| formula | system | theory | remark | molecular adsorption energy, E(surface + molecule) − E(surface) − E(molecule) [eV] |
|---|---|---|---|---|
| clean (0001) surface of ruthenium | MoCl5 adsorbed on a full inhibitor layer of 3-hexyne (bound by hexyne → C6H9* + ½ H2; 3.2 per nm²), 1.57 nm² surface unit cell | rev-vdW-DF2//r²SCAN+rVV10 | not checked against measurements; the adsorbed precursor is ionized, so this holds only at about one per cell | -1.28 |
| clean (110) surface of molybdenum | MoO2Br2 adsorbed on a full inhibitor layer of aniline (bound by aniline → C6H6N* + ½ H2; 2.6 per nm²), less one molecule per cell,, 1.54 nm² surface unit cell | r²SCAN+rVV10 | not checked against measurements | -5.73 |
| amorphous SiO2 with 4.1 OH per nm² | MoO2Cl2 adsorbed on a full inhibitor layer of bis(dimethylamino)dimethylsilane (bound by SiMe2(NMe2)2 + H* → SiC4H12N* + C2H7N; 2.1 per nm²), 1.45 nm² cell | optB88-vdW//r²SCAN+rVV10 | not checked against measurements; one patch of a glass that a learned potential made; the slab has a lower form | -0.88 |
| β-Si₃N₄(0001) with 6.0 × 10¹⁴ cm⁻² OH and 6.0 × 10¹⁴ cm⁻² NH | tricarbonyl(2,3-dimethylbutadiene)ruthenium adsorbed, 1.50 nm² surface unit cell | ωB97M-V//r²SCAN+rVV10 | not checked against measurements; the slab has a lower form | -0.71 |
| clean (111) surface of copper | HfCl4 adsorbed on a full inhibitor layer of 1,2,4-triazole (bound by triazole → C2H2N3* + ½ H2; 5.4 per nm²), 1.48 nm² surface unit cell | rev-vdW-DF2//r²SCAN+rVV10 | not checked against measurements | -1.48 |
| m-ZrO₂(1̄11) hydroxylated with 4.5 bridging OH nm⁻² | bis(ethylcyclopentadienyl)ruthenium adsorbed on a full inhibitor layer of (dimethylamino)trimethylsilane (bound by SiMe3(NMe2) + H* → SiC3H9* + C2H7N; 3.0 per nm²), 1.33 nm² surface unit cell | optB88-vdW//r²SCAN+rVV10 | not checked against measurements | -0.76 |
| TiN(111) capped by 1 ML O in the next-layer N positions, with one in three O bearing H | dicarbonyl(methylcyclopentadienyl)(nitrosyl)molybdenum adsorbed, 0.93 nm² surface unit cell | RPBE//r²SCAN+rVV10 | not checked against measurements | 0.11 |
| amorphous Al₂O₃ with 7.2 OH/nm² | trimethoxy(phenyl)silane adsorbed, 2.22 nm² surface unit cell | optB88-vdW//r²SCAN+rVV10 | not checked against measurements; one patch of a glass that a learned potential made; the slab has a lower form | -1.83 |